MgMnB₂O₅ [P1̄, No. 2]; r2SCAN+U; bulk modulus 124 GPa
Sc₆GaAs₂S₃ [C2/m, No. 12]; r²SCAN; bulk modulus 91 GPa